DFT results

Hf₂TiN₃ [No. 139] by MACE-MPA-0 (machine-learned potential) -> E_f -1.80 eV/atom
AgZr₂ [No. 139] by DFT-PBE -> density of states within about 0.2 eV of the Fermi energy 0.641 states/eV per atom
rhombohedral LiNbO₃ [No. 161], (0001) biaxial strain, ε = -1.5% by hybrid DFT (HSE06) -> calculated minimum direct band gap 4.962 eV; vs measured: unstrained LiNbO3 (R3c): smallest direct gap 3.9 eV (single crystal, 298 K, direct transition)
Cd₃Mg₄O₇ [No. 44] by DFT (r2SCAN) -> harmonic mean of the directional hole effective masses 1.504 m_e
ordered Ga₀.₇₅Al₀.₂₅As [No. 156], +1.2% axial strain in the [0001] direction by SevenNet-0+D3(BJ) (machine-learned potential) -> lowest ω_opt(Γ) (< 0 if imaginary) 47.92 1/cm
Ca₂Mg₄AsBi₃ [No. 8] by GLLB-SC -> calculated energy gap 1.38 eV
Ag₅SnPbO₆ [No. 149], -1.5% axial strain in the [112̄0] direction by MACE-MPA-0 (machine-learned potential) -> total energy per atom referenced to zero strain 0.840 meV atom⁻¹, σ (uniaxial, tension positive) -1.198 GPa
CaGeSn₂O₆ [No. 123] by MS2 -> electron effective mass m* 0.33 m_e
Gd₃InP₃ [No. 62] by PBE+U -> unit-cell parameter a 11.61 Å, cell parameter along the b axis 3.926 Å, unit-cell edge length c 14.75 Å
AgAuSn₈ [No. 21], with the lattice vectors of NiAuSn₈ by LAK -> calculated energy gap 0.00 eV
AgZnCoF₆ [No. 163] by DFT (r2SCAN) -> magnetic moment per atom 0.44 Bohr magnetons per atom
Ba₂ZrTiO₆ [No. 38] by DFT (LDA) (remark: doubtful) -> harmonic mean of the directional hole effective masses 1.368 m_e
Pt₃NiGeSi₃ [No. 6], -1% axial strain in the [100] direction by DFT-PBE -> density of states within about 0.2 eV of the Fermi energy 0.282 states/eV per atom
Au₃Se₂ [No. 35], with the lattice vectors of Cu₃Se₂ by DFT-PBEsol -> nearest-neighbor distance averaged over all atoms 2.441 Å, average distance from the Au site to its first coordination shell 2.681 Å
CaIn2Si2 [P4mm], +2% biaxial strain in the (001) plane by revTPSS (remark: doubtful) -> density of states within about 0.2 eV of the Fermi energy 0.176 states/eV per atom
RbAgIn₂Br₈ [No. 2] by SevenNet-0 (machine-learned potential) -> volume per atom 34.3 Å^3/atom